compound & space group & method & remark & result \\
\hline
BeThB$_2$O$_6$ & Pca2$_1$ & r²SCAN & - & ε$_∞$ 3.96; lowest zone-center optical phonon frequency 54 cm^-1; highest zone-centre phonon wavenumber with the longitudinal-optical (LO) correction 1203 cm^-1; average polar-mode frequency ⟨ω⟩ 111 cm^-1 \\
InOCl & Pmmn & HSE06 with spin-orbit coupling & - & minimum direct gap minus fundamental gap from HSE06 with spin-orbit coupling 0.27 eV; spin–orbit lowering of the HSE06 gap E$_g$ 0.00 eV \\
CuRhO2 & P63/mmc & r²SCAN & - & magnetization M 0.00 μB per atom \\
RbMgBr$_3$ & P4/mbm & r2SCAN+rVV10 & - & calculated density 3.94 g/cm³; energy relative to competing phases 18 meV per atom; cohesive energy 3.25 eV per atom \\
CNI & R3m & r2SCAN+rVV10 & - & computed bandgap 4.59 eV \\
KLa2CuSeS3 & Cmcm & r²SCAN & - & ΔE$_f$ -1.93 eV per atom \\
HfZrTc & I4mm & r²SCAN & the magnetic order is undecided & maximum local magnetic moment 0.28 μ_B; saturation magnetisation μ_0M_s 0.00 T; modulus of the electron spin polarization P(E$_F$) 0.0 %; min(E$_{non}$-FM) − E$_{FM}$ -2.6 meV per magnetic atom \\
LiBeP & F-43m & r2SCAN+rVV10 & - & pressure coefficient of the mean refractive index 1.36 10⁻³ per GPa; highest photoelastic stress coefficient 18.98 per TPa; maximum acousto-optic figure of merit M$_2$ for longitudinal waves 5.30 10⁻¹⁵ s³/kg; maximum n⁷p²/(ρv) for Brillouin scattering 499 10⁻⁹ m² s/kg \\
Li2PtGe & F-43m & r²SCAN & - & mean absorption cross section per unit volume of a small sphere in water at wavelengths from 700 to 1350 nm 1.9 μm² per μm³; mean absorption cross section per unit volume of a small sphere in water at wavelengths from 400 to 700 nm 46.9 μm² per μm³ \\
Ca$_2$MgGe$_2$ & P4/mbm & a learned potential, on a structure that the potential relaxed and DFT didn't & - & V$_{MLIP}$ (MLIP-relaxed geometry, not DFT-relaxed) 23.97 Å^3/atom; MLIP formation energy (MLIP-relaxed structure, no DFT relaxation) -0.552 eV per atom; MLIP energy above competing phases (MLIP-relaxed structure, no DFT relaxation) 88 meV per atom \\
KTlS2 & I-42d & HSE & - & ΔE$_f$ -0.69 eV per atom \\
SrPd$_3$B & Pm-3m & GGA-PBE & - & magnetization M 0.00 μB per atom \\
α-quartz BeF$_2$ & P3$_1$21 & r²SCAN & - & computed direct band gap 9.56 eV \\
SnSO$_4$ & C2 & HSE & - & computed bandgap 4.66 eV \\
Cs2Na2HgSe2 & P3m1 & r²SCAN & - & magnetization M 0.00 μB per atom \\
AgLaC$_2$O$_6$ & R3 & PET-MAD, quasi-harmonic to first order (on a structure that the potential relaxed and DFT didn't) & - & direction-averaged linear CTE at 300 K (MLIP) 24.9 ppm/°C; MLIP-predicted mode-averaged Gruneisen parameter at T = 300 K 1.45; a-axis CTE at 300 K (MLIP) 6.5 ppm/°C; b-axis CTE at 300 K (ML potential) 6.5 ppm/°C; thermal expansion coefficient along the c axis at 300 K from a machine-learned potential 61.9 ppm/°C \\